Relaxed structures from a DFT study of W on Hf's site near the interface of amorphous HfO2 on monolayer WSe2

They can include metastable forms and reference structures, such as a clean host or a free molecule. Learned potentials proposed many of the starting structures, and made any amorphous part.

A periodic cell (H8Hf49O104Se32W17, charge -2), relaxed in r2SCAN+rVV10:
210
Lattice="13.1978 0 0 0 11.4296 0 0 0 20.1295" pbc="T T T"
Se 6.866 3.439 1.434
Se 1.862 0.619 1.646
Se 11.805 0.632 1.636
Se 5.173 0.68 1.647
Se 8.522 0.664 1.63
Se 0.24 3.467 1.632
Se 10.145 3.453 1.636
Se 1.882 6.327 1.623
Se 5.195 6.32 1.613
Se 8.453 6.341 1.609
Se 11.79 6.324 1.603
Se 0.237 9.195 1.625
Se 3.502 9.228 1.605
Se 6.878 9.25 1.575
Se 10.172 9.218 1.595
Se 3.525 3.428 1.661
W 6.829 5.183 3.243
W 5.199 8.319 3.214
W 8.503 8.312 3.249
W 1.856 2.496 3.33
W 11.799 2.514 3.313
W 5.327 2.633 3.29
W 8.393 2.595 3.289
W 0.221 5.379 3.287
W 3.52 5.368 3.266
W 10.143 5.382 3.257
W 1.901 8.243 3.284
W 11.782 8.229 3.278
W 0.233 11.092 3.316
W 3.506 11.086 3.296
W 6.861 11.124 3.263
W 10.169 11.098 3.293
Se 5.216 6.357 4.82
Se 8.491 0.647 4.942
Se 5.213 0.668 4.932
Se 10.112 3.496 4.941
Se 1.877 6.329 4.927
Se 8.443 6.336 4.864
Se 3.566 9.18 4.949
Se 6.839 9.221 4.913
Se 1.888 0.594 4.987
Se 11.784 0.619 4.986
Se 0.22 3.497 4.984
Se 3.558 3.477 4.966
Se 11.761 6.33 4.952
Se 0.236 9.168 4.957
Se 10.143 9.191 4.96
Se 6.839 3.461 5.128
H 5.855 6.83 6.891
H 2.869 5.922 6.988
H 8.519 7.167 7.244
H 0.423 0.406 7.535
O 3.522 6.232 7.636
O 1.063 2.09 7.734
O 6.172 6.469 7.736
O 0.126 10.927 7.723
O 11.049 2.517 7.796
O 8.458 7.819 7.959
O 2.776 9.422 8.174
O 4.189 0.975 8.322
O 8.092 1.401 8.387
W 6.157 1.415 8.473
O 13.145 5.041 8.501
O 1.005 7.706 8.495
Hf 12.774 3.145 8.567
O 6.092 10.818 8.582
Hf 4.996 4.999 8.688
O 11.945 8.686 8.913
Hf 2.52 1.941 9.045
O 6.096 3.365 9.032
O 3.297 3.837 8.991
O 10.715 6.398 9.022
Hf 2.915 7.559 9.109
Hf 0.633 9.691 9.096
Hf 4.113 10.447 9.221
Hf 10.036 8.267 9.319
O 4.936 8.476 9.324
Hf 10.027 2.038 9.355
Hf 6.841 7.66 9.389
O 8.821 3.753 9.575
Hf 12.753 6.691 9.554
O 2.191 0.036 9.793
O 9.867 11.303 9.756
O 8.168 9.26 9.872
Hf 7.738 11.318 9.911
O 6.447 5.78 10.044
O 11.905 1.356 10.148
O 0.967 2.951 10.174
O 4.027 5.989 10.178
O 11.356 3.648 10.301
O 6.038 1.4 10.425
O 1.665 6.29 10.548
Hf 9.944 5.181 10.602
O 2.257 9.071 10.591
O 8.871 7.053 10.744
Hf 7.295 3.211 10.872
Hf 2.479 4.39 10.935
O 13.101 10.591 10.908
O 3.343 2.284 11.073
O 8.499 1.504 11.166
O 13.151 8.028 11.19
O 10.55 9.017 11.226
O 4.396 10.733 11.27
Hf 11.206 11.15 11.291
O 11.61 6.064 11.389
O 6.439 7.944 11.546
Hf 12.743 2.68 11.732
Hf 5.286 6.147 11.838
O 7.161 10.519 11.753
Hf 1.771 10.998 11.797
O 8.918 4.196 12.067
Hf 1.76 7.762 12.124
Hf 8.514 8.794 12.061
Hf 4.617 1.34 12.268
O 0.987 4.277 12.315
O 6.453 4.565 12.271
O 3.83 4.748 12.36
O 3.866 7.835 12.4
O 0.846 1.263 12.598
O 11.328 1.317 12.587
Hf 5.346 9.415 12.584
O 6.508 2.176 12.729
Hf 11.739 7.65 12.659
O 9.471 10.662 12.911
O 1.459 9.51 13.144
O 3.094 0.245 13.196
Hf 7.755 0.556 13.185
O 11.902 3.738 13.281
O 9.789 8.028 13.512
O 0.495 7.123 13.596
O 5.682 11.329 13.584
O 7.235 8.921 13.731
O 12.008 9.466 13.729
Hf 7.849 4.066 13.807
O 8.755 2.178 13.949
O 3.792 2.501 13.901
O 5.271 6.312 13.996
Hf 0.148 5.059 14.087
O 8.007 6.107 14.077
O 11.51 6.181 14.144
Hf 10.707 2.4 14.211
Hf 1.986 1.532 14.387
Hf 4.268 4.376 14.399
O 2.668 5.643 14.526
O 4.864 9.018 14.588
O 0.777 3.108 14.771
Hf 10.32 9.965 14.786
O 6.232 3.928 15.018
Hf 6.701 7.468 15.024
O 10.699 0.543 15.07
O 9.652 4.239 15.104
Hf 9.784 6.424 15.122
Hf 0.417 9.324 15.096
O 7.757 11.398 15.145
Hf 3.562 7.319 15.21
O 1.275 11.254 15.367
Hf 5.678 10.741 15.538
O 2.254 8.7 15.755
O 10.234 8.277 15.972
O 11.559 2.611 16.086
O 0.028 5.13 16.094
O 12.024 10.124 16.199
O 2.347 2.078 16.431
O 7.994 6.859 16.423
O 5.248 7.099 16.364
O 4.22 4.023 16.511
O 6.091 1.147 16.645
O 0.002 7.822 16.603
O 6.671 9.386 16.639
Hf 0.29 3.199 16.848
O 4.056 11.088 16.767
O 8.128 2.88 16.88
O 9.617 10.658 16.933
Hf 11.466 0.557 17.029
Hf 8.274 0.792 17.013
Hf 6.193 3.388 17.004
O 2.997 6.556 17.008
O 10.232 5.823 17.073
Hf 10.124 3.734 17.216
Hf 1.972 0.121 17.339
O 0.128 1.159 17.546
Hf 12.444 6.149 17.785
Hf 1.751 7.975 17.79
Hf 10.652 8.978 17.834
O 9.994 1.654 17.884
O 6.479 5.124 17.991
Hf 3.221 3.109 18.067
O 11.944 4.121 18.098
Hf 4.747 6.422 18.176
O 1.425 9.921 18.23
Hf 8.154 6.407 18.305
Hf 5.066 0.514 18.418
O 1.424 3.736 18.354
O 7.316 0.031 18.586
O 5.229 2.588 18.613
O 8.828 8.398 18.621
Hf 6.986 9.404 18.604
O 3.114 1.113 18.754
O 0.837 6.592 18.833
O 11.409 7.512 18.801
O 11.535 10.649 18.751
O 9.043 4.587 18.899
O 6.444 7.451 18.897
O 3.651 8.022 18.904
O 3.636 4.948 19.131
H 12.412 10.536 19.145
H 4.117 8.86 19.169
O 5.194 10.097 19.164
H 2.728 5.272 19.294
H 8.564 4.012 19.515

A periodic cell (H8Hf49O104Se32W17, charge +1, net moment 1 μB), relaxed in r2SCAN+rVV10:
210
Lattice="13.1978 0 0 0 11.4296 0 0 0 20.1295" pbc="T T T"
Se 8.628 6.4 1.55
Se 1.988 0.662 1.626
Se 5.297 0.685 1.59
Se 8.64 0.668 1.562
Se 11.929 0.668 1.603
Se 0.364 3.514 1.601
Se 3.628 3.49 1.626
Se 6.958 3.513 1.552
Se 10.3 3.51 1.57
Se 2.002 6.383 1.618
Se 5.273 6.379 1.566
Se 11.937 6.372 1.587
Se 0.364 9.24 1.6
Se 3.632 9.269 1.612
Se 6.986 9.259 1.57
Se 10.291 9.251 1.58
W 8.63 2.575 3.22
W 6.961 5.435 3.195
W 10.276 5.422 3.225
W 5.309 8.3 3.22
W 8.629 8.303 3.227
W 6.978 11.165 3.229
W 1.988 2.558 3.298
W 5.318 2.581 3.258
W 11.914 2.568 3.272
W 0.349 5.415 3.271
W 3.655 5.421 3.254
W 2.01 8.298 3.275
W 11.917 8.276 3.258
W 0.356 11.133 3.292
W 10.271 11.15 3.257
W 3.659 11.152 3.276
Se 5.337 0.677 4.916
Se 8.615 0.684 4.91
Se 11.9 0.667 4.947
Se 3.655 3.527 4.931
Se 6.998 3.549 4.868
Se 10.249 3.534 4.908
Se 1.997 6.379 4.909
Se 5.331 6.387 4.875
Se 8.609 6.378 4.861
Se 11.893 6.374 4.93
Se 0.354 9.223 4.949
Se 3.684 9.236 4.931
Se 10.263 9.239 4.921
Se 6.965 9.253 4.883
Se 2.011 0.649 4.963
Se 0.338 3.529 4.954
H 2.926 6.197 6.938
H 8.396 7.434 7.086
O 5.462 3.038 7.288
H 7.296 5.703 7.442
H 0.321 0.336 7.554
O 3.584 6.309 7.653
O 0.904 2.109 7.776
O 0.086 10.848 7.768
O 10.942 2.489 7.866
O 8.293 7.973 7.884
O 6.592 5.947 8.055
O 2.741 9.457 8.252
O 4.009 1.053 8.392
Hf 4.837 4.719 8.38
W 5.87 1.752 8.523
O 13.069 5.068 8.517
Hf 12.646 3.192 8.629
O 6.055 11.176 8.582
O 7.847 1.578 8.741
O 1.081 7.625 8.673
O 11.889 8.632 8.874
O 10.56 6.416 8.977
Hf 2.319 1.948 9.105
O 3.12 3.919 9.082
Hf 3.055 7.617 9.17
Hf 9.917 8.287 9.239
O 5.018 8.692 9.2
Hf 0.625 9.636 9.155
Hf 4.067 10.567 9.25
Hf 9.94 2.037 9.437
Hf 6.727 7.607 9.396
Hf 12.569 6.72 9.49
O 5.898 3.54 9.605
O 8.757 3.777 9.653
O 2.075 0.046 9.828
O 9.755 11.267 9.754
O 4.979 6.202 9.904
O 8.025 9.238 9.857
Hf 7.678 11.275 9.97
O 0.823 2.929 10.249
O 11.747 1.314 10.302
O 11.28 3.639 10.328
O 5.987 1.325 10.518
O 8.616 6.963 10.586
Hf 9.829 5.183 10.662
O 2.357 6.297 10.699
O 2.247 9.101 10.672
Hf 7.298 3.085 10.982
O 13.007 10.511 10.961
O 3.239 2.263 11.108
Hf 2.397 4.263 11.092
O 10.431 8.947 11.148
O 0.02 7.829 11.155
O 8.491 1.376 11.317
O 11.502 6.098 11.326
O 4.356 10.745 11.287
Hf 11.104 11.09 11.374
O 6.383 7.887 11.514
Hf 12.608 2.641 11.822
O 7.097 10.482 11.768
Hf 1.697 11.008 11.837
O 6.625 4.781 12.047
Hf 5.183 6.151 11.973
Hf 8.428 8.697 12.048
O 9.028 4.095 12.182
Hf 1.771 7.748 12.163
Hf 4.58 1.356 12.295
O 0.878 4.387 12.338
O 3.9 4.647 12.358
O 3.879 7.869 12.433
O 0.784 1.283 12.649
Hf 5.31 9.421 12.608
Hf 11.702 7.625 12.673
O 11.261 1.245 12.75
O 6.446 2.296 12.789
O 9.408 10.607 12.915
O 3.049 0.258 13.203
Hf 7.721 0.551 13.21
O 1.405 9.523 13.174
O 11.888 3.709 13.383
O 9.71 7.823 13.36
O 11.861 9.49 13.649
O 5.669 11.367 13.604
O 0.442 7.206 13.664
O 7.146 8.857 13.707
Hf 7.791 4.093 13.812
O 3.737 2.505 13.937
O 8.612 2.169 14.05
O 7.925 6.104 14.111
O 11.499 6.167 14.148
O 5.191 6.285 14.074
Hf 0.133 5.104 14.186
Hf 10.587 2.444 14.284
Hf 1.953 1.531 14.431
Hf 4.177 4.357 14.517
O 2.59 5.69 14.5
O 4.779 9.039 14.615
O 0.833 3.182 14.828
Hf 10.2 10.091 14.841
O 6.164 3.947 15.016
Hf 0.327 9.368 15.03
O 9.584 4.242 15.102
Hf 9.74 6.415 15.101
Hf 6.661 7.468 15.096
O 7.833 11.21 15.127
O 10.326 0.672 15.323
Hf 3.487 7.335 15.279
O 1.28 11.235 15.389
Hf 5.683 10.708 15.547
O 2.056 8.62 15.807
O 10.151 8.326 15.858
O 11.972 10.294 16.02
O 11.562 2.633 16.104
O 0.015 5.189 16.194
O 7.991 6.812 16.433
O 5.19 7.107 16.406
O 2.348 2.061 16.473
O 6.138 1.123 16.572
O 4.186 4.019 16.555
O 6.683 9.303 16.593
O 12.876 7.998 16.844
O 4.07 11.056 16.778
Hf 8.356 0.786 16.923
O 8.142 2.88 16.902
Hf 0.291 3.208 16.895
Hf 6.212 3.402 17.014
O 10.271 5.811 17.044
O 2.945 6.579 17.066
O 9.666 10.583 17.119
Hf 11.453 0.558 17.157
Hf 10.119 3.731 17.258
Hf 1.99 0.118 17.368
O 0.14 1.169 17.575
Hf 10.846 8.861 17.734
Hf 12.383 6.091 17.937
Hf 1.678 8.003 17.855
O 10.002 1.673 17.976
O 6.455 5.128 18.014
Hf 3.232 3.086 18.119
O 11.928 4.075 18.185
Hf 4.746 6.459 18.229
Hf 8.18 6.429 18.325
O 1.407 9.95 18.315
Hf 5.127 0.489 18.385
O 1.436 3.729 18.399
O 7.354 0.037 18.498
Hf 7.104 9.413 18.543
O 5.27 2.566 18.602
O 8.886 8.359 18.564
O 11.759 10.501 18.688
O 3.16 1.089 18.772
O 9.038 4.589 18.923
O 0.815 6.61 18.909
O 11.264 7.387 18.93
O 6.472 7.476 18.906
O 3.618 8.075 18.917
H 12.698 10.377 18.928
O 3.641 4.959 19.151
H 4.115 8.906 19.151
O 5.289 10.092 19.152
H 2.72 5.273 19.264
H 8.514 3.993 19.476

A periodic cell (H8Hf49O104Se32W17, charge -1, net moment 1 μB), relaxed in r2SCAN+rVV10:
210
Lattice="13.1978 0 0 0 11.4296 0 0 0 20.1295" pbc="T T T"
Se 6.942 3.311 1.549
Se 1.98 0.451 1.603
Se 5.282 0.483 1.587
Se 8.614 0.45 1.554
Se 11.908 0.459 1.588
Se 0.35 3.302 1.577
Se 3.621 3.296 1.603
Se 10.274 3.308 1.55
Se 1.995 6.171 1.593
Se 5.27 6.17 1.574
Se 8.598 6.203 1.554
Se 11.914 6.163 1.574
Se 0.345 9.033 1.58
Se 3.628 9.05 1.603
Se 6.957 9.048 1.574
Se 10.264 9.044 1.575
W 5.299 2.373 3.25
W 8.615 2.362 3.206
W 11.894 2.363 3.249
W 0.339 5.21 3.242
W 6.951 5.222 3.209
W 10.251 5.217 3.215
W 5.295 8.083 3.23
W 8.608 8.096 3.233
W 11.898 8.072 3.242
W 10.254 10.941 3.248
W 6.954 10.955 3.232
W 1.981 2.35 3.275
W 3.633 5.21 3.25
W 1.987 8.078 3.254
W 0.342 10.928 3.272
W 3.643 10.945 3.264
Se 1.992 0.446 4.946
Se 5.311 0.469 4.919
Se 8.601 0.475 4.902
Se 11.889 0.466 4.931
Se 0.325 3.325 4.923
Se 3.639 3.31 4.93
Se 6.987 3.317 4.864
Se 10.235 3.324 4.892
Se 1.97 6.167 4.897
Se 5.305 6.155 4.882
Se 8.598 6.173 4.876
Se 11.883 6.164 4.909
Se 0.338 9.019 4.933
Se 3.649 9.022 4.912
Se 6.95 9.044 4.894
Se 10.252 9.033 4.914
H 4.877 7.871 7.079
H 8.333 6.959 7.475
O 5.765 3.76 7.561
H 0.356 0.347 7.668
H 2.203 5.729 7.68
O 3.043 6.22 7.688
O 1.049 2.156 7.766
O 0.063 10.868 7.839
O 11.075 2.538 7.895
O 5.191 7.41 7.87
O 8.304 7.686 8.109
O 3.329 9.495 8.061
O 4.314 1.201 8.344
W 6.017 2.188 8.427
O 0.075 5.137 8.367
Hf 4.763 5.309 8.49
O 7.86 1.578 8.643
Hf 12.81 3.27 8.597
O 1.031 7.863 8.602
O 6.258 10.306 8.795
O 11.807 8.56 8.91
Hf 2.516 2.036 9.074
O 3.342 3.935 9.071
Hf 2.994 7.849 9.094
O 10.718 6.22 9.151
Hf 0.304 9.659 9.33
Hf 4.252 10.685 9.303
Hf 9.955 8.042 9.448
Hf 6.557 8.178 9.37
Hf 10.111 2.08 9.489
O 6.287 6.094 9.631
Hf 12.784 6.655 9.594
O 2.247 0.143 9.716
O 9.834 11.391 9.809
O 8.886 3.753 9.861
Hf 7.751 11.272 9.914
O 8.273 9.212 9.982
O 0.968 3.058 10.2
O 3.91 6.117 10.213
O 4.714 8.777 10.155
O 5.989 1.256 10.277
O 11.495 3.714 10.323
O 11.831 1.388 10.366
O 2.122 9.196 10.524
O 1.506 6.281 10.698
Hf 7.252 2.95 10.803
Hf 10.056 5.132 10.9
Hf 2.507 4.474 11.019
O 13.09 10.757 11.03
O 3.263 2.278 11.103
O 9.125 6.979 11.1
O 13.06 8.198 11.127
O 10.533 9.073 11.247
O 8.471 1.403 11.311
O 4.175 10.923 11.398
O 11.813 6.08 11.454
O 6.533 7.908 11.523
Hf 11.152 11.175 11.491
Hf 5.419 6.107 11.651
O 7.06 10.53 11.683
Hf 1.869 11.203 11.758
Hf 12.777 2.748 11.853
O 6.876 4.694 11.876
Hf 1.677 7.859 12.062
Hf 8.487 8.791 12.135
O 4.083 4.646 12.28
Hf 4.558 1.442 12.358
O 1.075 4.28 12.444
Hf 5.215 9.393 12.432
O 9.504 4.007 12.509
O 3.704 7.875 12.483
O 0.864 1.376 12.658
O 6.423 2.31 12.652
Hf 11.668 7.756 12.654
O 11.309 1.359 12.781
O 9.381 10.715 12.919
O 1.472 9.701 13.063
Hf 7.698 0.577 13.19
O 3.072 0.389 13.325
O 12.016 3.773 13.436
O 11.898 9.695 13.533
O 5.679 11.399 13.543
O 0.427 7.341 13.601
O 9.757 8.163 13.617
Hf 7.845 4.155 13.686
O 5.38 6.312 13.743
O 7.067 8.955 13.682
O 3.794 2.658 13.953
O 8.064 6.173 13.987
O 8.508 2.201 14.11
O 11.481 6.259 14.134
Hf 10.532 2.572 14.209
Hf 0.164 5.184 14.181
Hf 4.283 4.544 14.411
O 2.632 5.77 14.386
Hf 2.015 1.713 14.454
O 4.674 9.106 14.495
Hf 0.409 9.649 14.813
O 0.881 3.33 14.95
Hf 6.668 7.447 14.937
Hf 10.225 10.071 14.857
O 6.245 4.025 14.951
Hf 3.389 7.488 15.091
O 7.804 11.165 15.106
O 9.582 4.3 15.202
Hf 9.782 6.475 15.16
O 10.256 0.736 15.284
O 1.322 11.379 15.345
Hf 5.672 10.694 15.447
O 1.9 8.67 15.744
O 12.038 10.383 15.916
O 10.25 8.339 15.984
O 11.541 2.673 16.064
O 5.101 6.94 16.102
O 13.124 5.307 16.214
O 7.955 6.847 16.346
O 2.497 2.068 16.449
O 6.114 1.155 16.465
O 4.223 4.141 16.521
O 6.568 9.22 16.502
O 4.075 11.04 16.738
Hf 8.383 0.796 16.817
O 8.14 2.869 16.922
Hf 0.219 3.321 16.928
Hf 6.213 3.385 16.908
O 2.869 6.681 16.92
Hf 11.468 0.605 17.067
O 10.166 5.864 17.148
O 12.749 8.01 17.117
O 9.724 10.595 17.07
Hf 2.01 0.168 17.346
Hf 10.081 3.731 17.251
O 0.167 1.235 17.506
Hf 1.608 8.021 17.813
Hf 10.848 8.866 17.848
O 10.018 1.678 17.947
O 6.467 5.118 17.906
Hf 4.693 6.415 17.999
Hf 3.265 3.119 18.058
Hf 12.338 6.151 18.07
O 11.893 4.1 18.201
Hf 8.162 6.401 18.23
Hf 5.138 0.488 18.295
O 1.439 9.983 18.288
O 7.338 11.412 18.344
O 1.458 3.728 18.389
Hf 7.023 9.359 18.431
O 5.283 2.564 18.531
O 8.816 8.354 18.563
O 11.81 10.557 18.638
O 3.181 1.107 18.752
O 6.378 7.437 18.759
O 3.621 8.035 18.8
H 12.762 10.429 18.823
O 8.976 4.56 18.932
O 0.849 6.594 18.944
O 3.647 5.002 19.098
O 11.171 7.374 19.098
H 4.109 8.842 19.095
O 5.283 10.113 19.139
H 2.732 5.317 19.25
H 8.384 3.957 19.4

A periodic cell (H8Hf49O104Se32W17, net moment 2 μB), relaxed in r2SCAN+rVV10:
210
Lattice="13.1978 0 0 0 11.4296 0 0 0 20.1295" pbc="T T T"
Se 1.925 0.614 1.609
Se 5.24 0.644 1.586
Se 8.576 0.628 1.571
Se 11.86 0.627 1.603
Se 3.567 3.448 1.604
Se 0.291 3.474 1.589
Se 6.899 3.474 1.553
Se 10.23 3.469 1.577
Se 1.938 6.343 1.607
Se 5.221 6.341 1.564
Se 11.868 6.331 1.587
Se 8.566 6.36 1.56
Se 0.299 9.196 1.596
Se 3.574 9.227 1.608
Se 6.928 9.22 1.578
Se 10.226 9.211 1.587
W 5.251 2.541 3.249
W 8.563 2.535 3.23
W 3.591 5.378 3.238
W 6.897 5.389 3.202
W 10.213 5.38 3.232
W 5.248 8.258 3.221
W 8.566 8.263 3.238
W 6.913 11.125 3.236
W 1.922 2.515 3.274
W 11.849 2.527 3.271
W 0.287 5.374 3.263
W 11.855 8.235 3.258
W 1.948 8.255 3.268
W 0.294 11.092 3.284
W 3.597 11.113 3.268
W 10.208 11.109 3.263
Se 5.267 0.643 4.917
Se 8.55 0.642 4.918
Se 11.844 0.627 4.948
Se 0.282 3.486 4.943
Se 3.578 3.482 4.905
Se 6.92 3.5 4.88
Se 10.188 3.491 4.915
Se 1.939 6.334 4.902
Se 5.259 6.34 4.871
Se 8.545 6.334 4.87
Se 11.837 6.331 4.93
Se 0.296 9.183 4.945
Se 3.618 9.198 4.926
Se 6.898 9.211 4.892
Se 10.204 9.198 4.926
Se 1.949 0.614 4.95
H 2.861 6.2 6.996
H 8.433 7.437 7.105
O 5.199 3.101 7.273
H 7.253 5.779 7.406
H 0.367 0.352 7.568
O 3.564 6.329 7.659
O 0.941 2.132 7.774
O 0.128 10.86 7.758
O 10.985 2.504 7.865
O 8.328 7.983 7.897
O 6.549 6.027 8.015
O 3.971 1.006 8.246
O 2.77 9.462 8.267
Hf 4.841 4.716 8.351
W 5.86 1.771 8.512
O 13.099 5.081 8.523
Hf 12.686 3.2 8.647
O 6.096 11.143 8.624
O 1.109 7.641 8.691
O 7.915 1.573 8.774
O 11.918 8.646 8.882
O 10.594 6.428 8.991
Hf 2.396 1.971 9.067
O 3.116 3.961 9.127
Hf 3.099 7.631 9.196
O 5.04 8.709 9.193
Hf 0.664 9.65 9.157
Hf 4.108 10.605 9.228
Hf 9.944 8.297 9.26
Hf 9.956 2.038 9.419
Hf 6.734 7.633 9.399
O 6.032 3.616 9.522
Hf 12.604 6.734 9.501
O 8.815 3.79 9.662
O 2.11 0.076 9.835
O 9.79 11.259 9.761
O 4.982 6.259 9.927
O 8.057 9.245 9.875
Hf 7.69 11.296 9.962
O 11.773 1.326 10.302
O 0.854 2.926 10.261
O 11.324 3.658 10.342
O 5.996 1.375 10.538
O 8.652 6.973 10.608
Hf 9.863 5.193 10.677
O 2.363 6.311 10.723
O 2.26 9.119 10.689
Hf 7.326 3.087 10.952
O 13.036 10.529 10.96
O 3.276 2.275 11.103
Hf 2.414 4.268 11.098
O 0.035 7.849 11.171
O 10.464 8.951 11.169
O 8.522 1.381 11.341
O 11.537 6.109 11.343
O 4.384 10.765 11.283
Hf 11.129 11.106 11.369
O 6.408 7.905 11.525
Hf 12.629 2.66 11.819
O 7.115 10.492 11.777
Hf 1.727 11.03 11.828
O 6.656 4.791 12.032
Hf 5.209 6.16 11.962
Hf 8.445 8.718 12.05
O 9.073 4.101 12.202
Hf 1.788 7.765 12.171
Hf 4.617 1.373 12.281
O 0.884 4.403 12.344
O 3.927 4.657 12.365
O 3.899 7.885 12.438
Hf 5.328 9.442 12.599
O 0.807 1.299 12.66
Hf 11.717 7.642 12.678
O 11.281 1.261 12.751
O 6.481 2.326 12.798
O 9.429 10.618 12.921
O 3.077 0.274 13.201
Hf 7.745 0.569 13.202
O 1.425 9.546 13.181
O 11.91 3.72 13.397
O 9.728 7.851 13.384
O 5.694 11.387 13.606
O 0.456 7.231 13.681
O 7.165 8.873 13.717
O 11.882 9.509 13.654
Hf 7.8 4.09 13.792
O 3.757 2.521 13.941
O 8.627 2.177 14.08
O 7.941 6.108 14.105
O 5.206 6.299 14.077
Hf 0.148 5.117 14.184
O 11.513 6.179 14.155
Hf 10.605 2.451 14.279
Hf 1.978 1.541 14.423
Hf 4.192 4.374 14.514
O 2.606 5.709 14.497
O 4.793 9.058 14.615
O 0.864 3.2 14.835
Hf 10.217 10.088 14.836
O 6.179 3.967 15.022
Hf 0.351 9.38 15.019
O 9.603 4.251 15.117
Hf 9.752 6.42 15.1
Hf 6.676 7.471 15.084
O 7.853 11.217 15.131
O 10.353 0.671 15.317
Hf 3.508 7.353 15.271
O 1.299 11.247 15.389
Hf 5.708 10.717 15.539
O 2.075 8.634 15.81
O 10.169 8.329 15.87
O 11.991 10.289 16.03
O 11.583 2.636 16.103
O 0.028 5.197 16.198
O 8.002 6.819 16.428
O 5.206 7.125 16.405
O 2.366 2.067 16.478
O 6.154 1.135 16.57
O 4.199 4.03 16.561
O 6.701 9.309 16.592
O 4.09 11.065 16.774
Hf 8.373 0.792 16.919
O 8.155 2.887 16.918
Hf 0.309 3.216 16.892
O 12.894 7.998 16.853
Hf 6.225 3.405 17.008
Hf 11.472 0.564 17.149
O 10.275 5.825 17.058
O 2.961 6.588 17.059
O 9.684 10.591 17.125
Hf 10.133 3.739 17.251
Hf 2.006 0.123 17.363
O 0.158 1.174 17.575
Hf 10.869 8.871 17.734
Hf 1.691 8.006 17.85
Hf 12.396 6.099 17.939
O 10.021 1.68 17.971
O 6.47 5.131 18.014
Hf 3.247 3.089 18.121
O 11.94 4.083 18.183
Hf 4.761 6.461 18.219
Hf 8.197 6.432 18.317
O 1.427 9.954 18.318
Hf 5.141 0.492 18.379
O 1.449 3.729 18.405
O 7.367 0.039 18.493
Hf 7.118 9.413 18.534
O 5.282 2.568 18.602
O 8.9 8.361 18.567
O 11.777 10.513 18.693
O 3.175 1.089 18.774
O 9.053 4.594 18.925
O 0.834 6.609 18.907
O 11.288 7.402 18.938
O 6.485 7.478 18.903
O 3.635 8.075 18.915
H 12.717 10.389 18.927
O 3.651 4.967 19.149
H 4.132 8.905 19.148
O 5.303 10.095 19.149
H 2.73 5.28 19.258
H 8.52 3.994 19.463
